Computed values

FePtNi (P3m1), biaxially strained by +1% in the (0001) plane by DFT (PBEsol) => density of electronic states g(E) within roughly 0.2 eV on either side of the Fermi level 0.873 states/eV per atom, ⟨v_F⟩ 3.969 10⁵ m/s, spin polarization near the Fermi level -58.77 %, maximum local spin moment 2.826 μB, E_strain 3.182 meV/atom, avg. in-plane stress (+ = tension) 4.584 GPa
YGe₂NbO₈ (I-4) by DFT-LDA => ΔE_f -2.79 eV/atom
InGa3Se3S (P3m1) by PBE+D3(BJ) => ΔE_f -0.55 eV/atom
La₃AlO₆ (Pm) by SevenNet-l3i5 (machine-learned potential) => K_0 125 GPa
LaRhAs (I4₁md), -1.5% axial strain in the [110] direction by PW91 => density of electronic states g(E) within roughly 0.2 eV on either side of the Fermi level 0.541 states/eV per atom
ScInO₃ (R3c), at the lattice parameters of InGaO₃ by DFT (PBE) => effective mass of electrons 0.41 m_e
AuIn₃ (Immm), at the lattice parameters of CuIn₃ by DFT (PBEsol) (remark: doubtful) => ⟨v_F⟩ 10.95 10⁵ m/s
Mn₃FePd₃Ni (Imm2), -1.5% axial strain in the [100] direction by AM05 (remark: not the ground state) => density of electronic states g(E) within roughly 0.2 eV on either side of the Fermi level 0.836 states/eV per atom, spin polarization near the Fermi level -59.29 %, maximum local spin moment 3.634 μB
Mo3CrCN3 (Pm) by SCAN => calculated E_g 0.00 eV
nickel indium sulfide (Fd-3m) by DFT (PBEsol) (remark: not the ground state) => V/N 19.9 Å^3/atom
aluminum arsenide, (001) plane strained biaxially by +1%, remaining dimensions unchanged by WC => calculated minimum direct band gap 1.679 eV [lab value: unstrained AlAs (F-43m): smallest direct gap = 3.01 eV (300 K)]
BaMgTi₂O₆ (Pmm2) by DFT (PBE) => frequency of the lowest Γ-point optical mode (negative values denote imaginary frequencies) 116.4 1/cm, direction-averaged optical dielectric constant 4.287, polarization-averaged long-wavelength refractive index 2.071
W3MoSe8 (Imm2), +1% biaxial strain in the (001) plane by GFN1-xTB (tight binding) => hole conductivity effective mass (directional harmonic mean) 1.167 m_e
CuPt-ordered In₀.₅Ga₀.₅Sb, (11-20) plane strained biaxially by +2%, remaining dimensions unchanged by WC => density of electronic states g(E) within roughly 0.2 eV on either side of the Fermi level 0.026 states/eV per atom
CuGaSn₂O₆ (R3) by SevenNet-0 (machine-learned potential) => G_Hill 48.85 GPa, Hill-averaged Young's modulus 131.6 GPa, C11 262.5 GPa, C12 141.2 GPa, C13 89.31 GPa, C33 173.3 GPa
SrHfTe₆, free-standing 2D crystal, +1% in-plane biaxial strain by revPBE (remark: doubtful) => work function φ 4.98 eV
ScBi₂FeO₆ (R3) by PET-OMat-S (machine-learned potential) (remark: not the ground state) => K_0 103 GPa
Sn5S9Se, sheet, +1% biaxial strain in its plane by DFT (PBEsol) => nearest-neighbor distance averaged over all atoms 2.584 Å, vertical distance between the top and bottom atoms 3.172 Å, shortest bond length from Se to its first coordination sphere 2.689 Å, longest center-to-vertex distance in the Se coordination polyhedron 2.704 Å
InPbSe2 (P4/mmm) by DFT-LDA => calculated E_g 0.00 eV
SnSi3 (Pmn21) by DFT (r2SCAN) => calculated minimum direct band gap 0.455 eV
InGa₂N₃ (I-4m2), +2% axial strain in the [001] direction by DFT (PBEsol) => calculated E_g 0.59 eV
B2NP (P3m1) by DFT (PBEsol) (remark: without LO-TO splitting) => highest optical phonon frequency at Γ 961 1/cm
ErCoAgB₂ (I-4m2) by PBEsol+SOC => density of electronic states g(E) within roughly 0.2 eV on either side of the Fermi level 1.604 states/eV per atom, maximum local spin moment 2.480 μB
CuAl₅ (P-3m1) by MACE-MPA-0 (machine-learned potential) => frequency of the lowest Γ-point optical mode (negative values denote imaginary frequencies) 13.39 1/cm